Simulation summary

| compound | space group | case | theory | result |
|---|---|---|---|---|
| GeSiO4 | P21 | +1.5% biaxial strain in the (001) plane, other dimensions held | PBE | strain-induced change in total energy 0.607 meV atom⁻¹; half-trace of the in-plane stress tensor (compression negative) 0.752 GPa |
| ordered Sc<sub>0.25</sub>Ga<sub>0.25</sub>Al<sub>0.5</sub>N | P3m1 | - | PBE0 | calculated E<sub>gap</sub> 4.93 eV |